Simulation summary

HfZr₅N₅ (C2/m, #12), dilute Lu solute by r²SCAN -> lutetium heat of solution -0.59 eV, ΔH_sol(Lu) at saturation -0.06 eV, change in crystal volume on incorporating a single lutetium impurity 3.0 Å^3
chalcopyrite BeSnP₂ by r²SCAN -> calculated lowest direct bandgap 1.39 eV
As₂SeS₂(0 1 0) slab (P2₁/c, #14) by r²SCAN (remark: on (010), next to As and S) -> r2SCAN activation energy for H₂ dissociation from the gas phase 1.619 eV, EFS(H₂ dissociation, adjacent fragments, r²SCAN) 1.04 eV, r2SCAN saddle-point energy for H₂ dissociation 1.62 eV
Y6CrGe2S14 (P1) by r2SCAN+rVV10 (remark: the magnetic order is undecided) -> largest atom-resolved magnetic moment 3.29 μ_B, saturation magnetisation μ_0M_s 0.10 T, energetic preference for ferromagnetism over the lowest-lying alternative ordering -5 meV per magnetic atom
Zn₂Ge₂AsP₃ (C2, #5) by r²SCAN -> bulk modulus 81 GPa
Cu₁₆InGa₁₅Te₁₆S₁₆ (P1, #1) by r2SCANh -> calculated band-gap energy (incl. SOC) 1.52 eV, calculated density 5.40 g/cm^3, decomposition energy ΔEd (compound minus competing phases) 42 meV/atom
Ca₃LaMn₂O₈ (Amm2, #38), neutral O vacancy by r2SCAN with the RPA's correction -> oxygen vacancy energy E_vac with the random-phase approximation (RPA) correction 3.94 eV
LiGe₃AsTe₅ (R3m, #160) by optB86b-vdW -> E_f -0.2 eV per atom
Zr₂ZnIn₃(1 3 1) slab (Cmmm, #65) by r²SCAN (remark: on (131), N next to Zn and Zr, H to Zr) -> EFS(NH₃ dissociation, adjacent fragments, r²SCAN) -1.53 eV
BiAsO4 (I41/a) by r²SCAN -> calculated density 7.60 g/cm^3, decomposition energy ΔEd (compound minus competing phases) -136 meV/atom, cohesive energy Ec 4.18 eV per atom; vs experiment: density 7.64 g/cm³ (tetrarooseveltite, scheelite type, from X-ray cell)
Sr₃Ga₃SbSi₂O₁₄ (P321, #150), Na in an interstitial position by the study of a defect (r2SCAN, against HSE06's band edges, with one trapped carrier's self-interaction removed) -> defect formation energy at mid-gap under the most favorable growth conditions 0.59 eV, midgap interstitial formation energy E_form relative to the elemental phase -0.91 eV
YMg₂ Laves phase(101̄2) slab by r²SCAN -> surface formation energy 1.0 J/m2
TiTa₆W₅ (Immm, #71) by r²SCAN -> volume per atom 17 Å3/atom
Cu2Si (Fm-3m) by r²SCAN -> calculated density 6.26 g/cm^3, decomposition energy ΔEd (compound minus competing phases) 134 meV/atom, cohesive energy Ec 4.09 eV per atom, DOS(EF) 0.35 per eV per atom
BiAl₂Se₄ (P4/nnc, #126) by HSE -> calculated bandgap energy 3.0 eV
AgZn3GaSe5 (P1), (021) surface by r2SCAN+rVV10 (remark: a learned potential puts a cut that couldn't be used 0.06 J/m² lower) -> semi-local DFT electron affinity (EA) 4.44 eV, ionisation potential from a semi-local functional 5.85 eV
gamma-Y2Si2O7 (P21/c) by HSE -> calculated bandgap energy 6.7 eV
Ba2Ni2Hg (Cmmm) by r²SCAN (remark: the magnetic order is undecided) -> net magnetization 0.0 μ_B/atom
NbCo₅ (F4̄3m, #216) by r²SCAN -> rigidity modulus 66 GPa, elastic modulus 179 GPa
Fe₇Al₃(5 1 0) slab (C2/m, #12) by RPBE -> RPBE ΔE_ads(*O) -0.24 eV
CaMg₅ (P6̄2m, #189) by r²SCAN -> calculated bandgap energy 0.0 eV
Sc4As3Se (Cmmm) by r²SCAN -> calculated density 4.91 g/cm^3, cohesive energy Ec 5.10 eV per atom, DOS(EF) 0.238 per eV per atom
FeNbO₄ (C2/m, #12), start: r²SCAN by spin-polarised G0W0@r2SCAN -> energy separation from the CBM up to the lowest empty d state in one-shot GW on r2SCAN 0.00 eV
ThFe5 (P6/mmm) by r²SCAN -> rigidity modulus 59 GPa, elastic modulus 153 GPa